Formula, Symmetry, System, Method, Remark, Result, experiment
BaCo2S3, Cmcm, "Cl substituting for S (4-fold site), 1 in 12", HISS, "doubtful: the cells may be in different spin or electronic states, so their differences needn't come from the stated change", net spin magnetization integrated over the cell 17 Bohr magnetons; largest on-site spin moment 2.451 Bohr magnetons, -
monoclinic La2WMoC3(010) slab, Cm, 8.5 Å film, PET-OMAD-S (machine-learned potential), -, surface energy 1.73 J/m², -
WPO5, C2/c, "N substituting for O (site 1 of 3), 1 in 20", r2SCAN+D3(BJ)-ATM, -, "near-Fermi-level density of states (DOS, window half-width ≈ 0.4 eV) 0.381 states/eV per atom", -
K2PuCl6, C2/m, "(110) surface, 17.6 Å film", DFT (PBEsol), -, surface energy 0.03 J/m², -
BaPd6Ge4, P-6m2, "Zn substituting for Ge (9-fold site), 1 in 12", HSE06 hybrid DFT, doubtful: it includes the strain energy of another functional's geometry, energy of substitution 0.00 eV, -
Sr3Ir4Sn4, I-42m, "neutral Ir-on-Sn antisite, 33-atom cell", DFT (PBEsol), -, "near-Fermi-level density of states (DOS, window half-width ≈ 0.4 eV) 0.460 states/eV per atom", -
Ti2Zr2MoC5, R3m, "Hf substituting for Zr (site 1 of 2), 1 in 8", r2SCAN meta-GGA, -, "near-Fermi-level density of states (DOS, window half-width ≈ 0.4 eV) 0.241 states/eV per atom", -
tetragonal cerium dicarbide, I4/mmm, -, r2SCAN meta-GGA, -, cell parameter a 3.768 Å; c-axis lattice parameter 6.297 Å; ρ_calc 6.096 g/cm^3; mean distance to the closest neighbouring atom 1.702 Å; closest atom–atom distance 1.304 Å, "a = 3.88, c = 6.49 Å (C11), density = 5.47 g/cm³"